First-principles data

the gas-phase ligand exchange Pt(CH3)3Cp + Al(CH3)3 → Pt(CH3)4 + Al(CH3)2Cp; ωB97X-D3(BJ); distance between the newly bonded Pt and C atoms in the first product 2.10 angstrom; Mayer bond order (MBO) of the newly formed Pt–C bond in the first product 0.80; Hirshfeld stockholder charge on the first product's platinum atom 0.54 e; Al-C distance (new bond, second product) 2.26 angstrom; Al–C Mayer bond order in the second product (new bond) 1.88; Al Hirshfeld charge (product 2) 0.50 e